Simulation summary

HSE06 predicts that the (10-10) surface of Sc3RuAl3Sn2 in P-62m (12.0 Å film) (remark: doubtful: it includes the strain energy of another functional's geometry) has a surface energy of 1.19 J/m2.
PBEsol predicts that a (100)-oriented surface of HfTiN2 in C2/m (9.3 Å thin film) has a surface energy of 2.87 J/m2.
GAM predicts that the (110) surface of CoPdZn2 in P4/mmm (8.2 Å film) (remark: doubtful: it includes the strain energy of another functional's geometry) has a surface energy of 1.34 J/m2.
MS1 predicts that the (100) surface of BaNbRhAs2 in I-4m2 (12.2 Å film) (remark: doubtful: it includes the strain energy of another functional's geometry) has a surface energy of 1.15 J/m2.